DFT-r2SCAN gives Sr3Ag4Al2 (C2/m) a cell volume per atom of 26 Å³ per atom.
DFT-r2SCAN predicts that Ti4Fe (I4/mmm) has a perceptual lightness L* of 79, a CIELAB red-green coordinate a* of -1, a CIELAB b* of 0.00 and a chroma in the CIE L*a*b* colour space of 1.
DFT-r2SCAN predicts that BaMg2Rh (Cmcm) has a R at λ = 450 nm of 55 %, a R at λ = 550 nm of 56 %, a R at λ = 633 nm of 58 % and a R at λ = 650 nm of 59 %.
r2SCAN+rVV10 gives C10H14INO3 (P-1) a modulus of rigidity of 5.2 GPa, a modulus of elasticity of 13.5 GPa, a Poisson ratio (ν) of 0.31, a crystal density of 1.94 g cm⁻³, an inverse volume compressibility of 11.4 GPa and a universal elastic anisotropy (AU) of 3.2.
DFT-r2SCAN gives Y2TiPt2In3 (Amm2) a perceptual lightness L* of 82, a CIELAB red-green coordinate a* of -1, a CIELAB b* of 4 and a chroma in the CIE L*a*b* colour space of 4.
DFT-r2SCAN predicts that ScPd4Au3 (I4/mmm) has an average Bader volume per Sc atom of 9.8 Å^3, an average Bader volume per Pd atom of 16.4 Å^3 and an average Bader volume per Au atom of 18.2 Å^3.
r2SCAN+U predicts that Ba3PaV2O9 (Cm) has an average Bader volume per Ba atom of 21.6 Å^3, an average Bader volume per Pa atom of 14.8 Å^3, an average Bader volume per V atom of 7.5 Å^3 and an average Bader volume per O atom of 12.8 Å^3.
DFT-r2SCAN gives Fe3Ni6Ge (P2_1/m) a plasma frequency of 3.80 eV, a root-mean-square Fermi velocity of 3.17 ×10⁵ m/s, a figure of merit ρ0λ of 15.4 ×10⁻¹⁶ Ω m², a ħω_p,min of 3.57 eV, a largest intraband plasma frequency of 4.13 eV and a resistivity scaling figure of merit ρλ for the best axis of 10.9 ×10⁻¹⁶ Ω m².
DFT-r2SCAN gives Ti5B2Bi (I4/mcm) a mean net atomic charge of Ti from Bader analysis of 1.12 e, a mean net atomic charge of B from Bader analysis of -1.89 e and a mean net atomic charge of Bi from Bader analysis of -1.83 e.
r2SCAN+rVV10 predicts that Cs2Ag2TiTe4 (C222) has a distance to the convex hull of 0.0 meV atom⁻¹, a cohesive energy of 3.40 eV/atom, a crystal density of 5.46 g cm⁻³ and a formation energy with SOC of -0.863 eV/atom.
r2SCAN+rVV10 gives ordered CdTe0.25Se0.75 (Pmm2) a hole effective mass along a of 0.20 mₑ, a m*h,∥c of 1.1 mₑ and a hole mass along the b-axis of 45 mₑ.
DFT-r2SCAN gives CoTa4S8 (P6_3/mmc) a mean net atomic charge of Co from Bader analysis of 0.87 e, a mean net atomic charge of Ta from Bader analysis of 1.75 e and a mean net atomic charge of S from Bader analysis of -0.98 e.
DFT-r2SCAN predicts that PdAu5Zn8 (I-4) has an average Bader volume per Pd atom of 19.0 Å^3, an average Bader volume per Au atom of 21.8 Å^3 and an average Bader volume per Zn atom of 12.3 Å^3.
r2SCAN+rVV10 gives C17H26N2O9 (P1) an average electron effective mass of 14.00 mₑ.
DFT-r2SCAN predicts that BiCm3O3 (C2/m) has a mean net atomic charge of Bi from Bader analysis of -1.46 e, a ⟨q_Bader⟩(Cm) of 1.87 e and a mean net atomic charge of O from Bader analysis of -1.38 e.
DFT-r2SCAN predicts that Ti2Co3Si (P6_3/mmc) has an abs. cross section per particle volume (small sphere in water, 400–700 nm) of 11 μm²/μm³ and an abs. cross section per particle volume (small sphere in water, 700–1350 nm) of 3.9 μm²/μm³.